{"compound": "Rh2Cu5", "space_group": "C2/c, #15", "system": "(001) face, film 10.0 angstroms in thickness", "method": "DFT-PBEsol", "surface energy [J/m2]": 2.32}
{"compound": "Sc2SbTe", "space_group": "P63/mmc", "system": "(11-20) surface, 4.1 Å film", "method": "DFT (r2SCAN)", "density of states within about 0.2 eV of the Fermi level [states/eV per atom]": 0.740}
{"compound": "MgNi2Si2", "space_group": "I4/mmm, #139", "system": "(100) face, film 9.5 angstroms in thickness", "method": "DFT-PBEsol", "surface energy [J/m2]": 1.53}
{"compound": "RuRh4Pt7", "space_group": "P-3m1, #164", "system": "Pd replacing Rh (site 1 of 2), dopant: Pd, 6.25%", "method": "HISS", "remark": "doubtful: the cells may differ in a second way, such as a distortion that only some of them made, so their differences needn't come from the stated change", "density of states within about 0.4 eV of the Fermi level [states/eV per atom]": 0.935}
{"compound": "NbRu3Ni2Al4", "space_group": "Amm2, #38", "system": "(010) face, film 6.3 angstroms in thickness", "method": "r2SCAN+rVV10", "work function [eV]": 4.90}
{"compound": "LaHf2Ir2", "space_group": "I4/mmm", "system": "(100) surface, 8.9 Å film", "method": "hybrid DFT (HSE06)", "calculated band gap [eV]": 0.00}
{"compound": "Ti3AsN", "space_group": "Cmcm, #63", "method": "DFT (r2SCAN)", "lattice constant a [Å]": 3.251, "lattice constant b [Å]": 10.32, "lattice constant c [Å]": 7.927}
{"compound": "La2FePdO6", "space_group": "R-3, #148", "system": "neutral Fe on the La site, 30 atoms per supercell", "method": "PBEsol+U", "remark": "not the ground state", "density of states within about 0.4 eV of the Fermi level [states/eV per atom]": 0.169, "spin polarisation near the Fermi level [%]": -86.04, "net spin moment of the cell [μB]": 17, "largest spin moment on one atom [μB]": 4.198}
{"compound": "As2Se3", "space_group": "C2/m", "system": "Pd substituting for As (6-fold site), 1 in 12", "method": "r2SCAN+rVV10", "substitution energy [eV]": -0.10}
{"compound": "Mg2Sc2Au2AgZn", "space_group": "P-4m2", "system": "neutral Mg-on-Au antisite (site 1 of 2), 32-atom cell", "method": "DFT (r2SCAN)", "mean outward shift of the defect site's first shell of neighbours [Å]": 0.093, "largest shift of a host atom [Å]": 0.111}
{"compound": "Cu2MoCl6", "space_group": "R-3", "method": "r2SCAN+D3(BJ)", "calculated band gap [eV]": 0.00}
{"compound": "MgPtPd4", "space_group": "Cmmm, #65", "method": "EAM (force field)", "volume [Å³/atom]": 15.5}
{"compound": "hexagonal Gd2O2S", "system": "(10-11) face, film 5.9 angstroms in thickness", "method": "PBEsol+SOC", "largest spin moment on one atom [μB]": 6.734, "largest orbital moment on one atom, in size [μB]": 0.027}
{"compound": "ZrPdSi", "space_group": "Pnma, #62", "system": "Ta replacing Zr, 1-in-8 replacement", "method": "DFT (r2SCAN)", "lattice constant a [Å]": 6.593, "lattice constant b [Å]": 3.888, "lattice constant c [Å]": 7.583, "mean distance from the doped site to its 15 nearest neighbours [Å]": 3.028, "change in volume per atom [%]": -1.289}
{"compound": "Ti6AlAs2", "space_group": "P-62m, #189", "method": "DFT (LDA)", "remark": "doubtful: it includes the strain energy of another functional's geometry", "formation energy [eV/atom]": -0.66}
{"compound": "NiAgCu2Al6", "space_group": "Cm, #8", "system": "(010) face, film 4.1 angstroms in thickness", "method": "DFT-PBEsol", "calculated band gap [eV]": 0.00}